Calculated properties

TM gives AgAuAl (#42) a N(E) within ~0.4 eV of EF of 0.249 states/eV per atom.